3C-SiC [F-43m], B on C's site next to a vacancy of C, 3C polytype, charge 0, spin 1/2, about Cs symmetry, nucleus: Si with 3 C at 1.86 to 1.91 Å, 3.19 Å from the atom with the most spin, mean of 2 alike / PBEsol on HSE06 geometries (remark: not a gapped ground state in this method; the isotropic part lacks core polarization) / isotropic ²⁹Si hyperfine coupling a: -54.6 MHz / axial ²⁹Si hyperfine coupling b (A∥ = a + 2b): -7.39 MHz